| Formula | Symmetry | experiment | Theory | Calculated E<sub>g</sub> [eV] |
|---|---|---|---|---|
| WRu<sub>5</sub>Si<sub>4</sub> | P4/mmm | - | DFT-HSE06 | 0.0 |
| strontium metatantalate (SrTa<sub>2</sub>O<sub>6</sub>) | P4/mmm | SrTa2O6 (phase not stated): band gap = 4.4 eV (powder) | MN12-L | 2.9 |